Calculated properties

crystal, system, theory, remark, result
otherwise H-covered Si(001)-(2×1) with SB steps (rebonded), "reaction SiH4(g) → SiH3* + H* (dissociative adsorption) at the two atoms of the upper terrace's last dimer (bare Si and bare Si), surface supercell of 4.73 nm²", transition-state theory on HSE06-D3(BJ)//r2SCAN+rVV10 with a ωB97M-V cluster correction, r2SCAN+rVV10 missed its lab check on barriers, "base-10 logarithm of the per-site rate (s⁻¹, per free site) of barrier crossing from the gas at 1 Torr and 400 °C 2.3; base-10 logarithm of the per-site rate (s⁻¹, per free site) of barrier crossing from the gas at 1 Torr and 600 °C 2.5; base-10 logarithm of the per-site rate (s⁻¹, per free site) of barrier crossing from the gas at 1 Torr and 800 °C 2.6; base-10 logarithm of the per-site rate (s⁻¹, per free site) of barrier crossing from the gas at 1 Torr and 1000 °C 2.7; log₁₀ of the first-order rate constant for reaction from the adsorbed state, in s⁻¹, at 400 °C 8.6; log₁₀ of the first-order rate constant for reaction from the adsorbed state, in s⁻¹, at 600 °C 9.1"
"a-SiO2, 1.4 free OH per square nanometre", "ligand transfer O* + NbF5 → O-NbF4* + F*, which hands F to a top Si atom (originally bonded to 4 O), cell area 1.45 nm²", transition-state theory on ωB97M-V//r2SCAN+rVV10, "not checked against measurements; a lower path may exist; one patch of a glass that a learned potential made; the site is in a strained three-membered ring; the surface is metastable, as it has a lower form", log10 of the rate per empty site in s⁻¹ for gas-phase reactant at 1 Torr crossing the barrier at 250 °C -2.5; log10 of the rate per empty site in s⁻¹ for gas-phase reactant at 1 Torr crossing the barrier at 350 °C -2.3; log10 of the first-order rate constant in s⁻¹ for reaction of the adsorbed reactant at 150 °C -3.4; log10 of the first-order rate constant in s⁻¹ for reaction of the adsorbed reactant at 250 °C -0.6; log10 of the first-order rate constant in s⁻¹ for reaction of the adsorbed reactant at 350 °C 1.3